Compound & System & Method & Remark & Result \\
\hline
amorphous In-Ga-Zn oxide (In:Ga:Zn = 3:2:1) & O atom (bonded to 2 Ga and 1 Zn; to 1 In, 2 Ga and 1 Zn without the defect; 2.39 Å from the defect) at an O vacancy holding one H (charge +1; as H on metal; the missing O was bonded to 2 In and 2 Ga; nearest metals Ga at 2.1 Å, In at 2.2 Å, In at 2.2 Å, Ga at 2.4 Å and In at 3.5 Å) & r²SCAN & such values missed their lab check; a learned potential made the glass & quadrupole coupling C_Q of ¹⁷O 3.82 MHz; field-gradient asymmetry η 0.30 \\
amorphous gallium-zinc oxide (2:1 Ga:Zn) & O atom (bonded to 2 Ga and 1 Zn; 2.44 Å from the defect) at interstitial H (charge -1; as a hydroxyl; nearest metals Ga at 2.5 Å, Ga at 2.5 Å, Zn at 2.6 Å, Zn at 2.7 Å and Ga at 3.1 Å) & LAK on r2SCAN geometries & such values missed their lab check; a learned potential made the glass; metals trap two of the electrons, and in HSE06 such forms are almost never as stable as charge +1; includes a lasting rearrangement of the glass & quadrupole coupling C_Q of ¹⁷O 4.72 MHz \\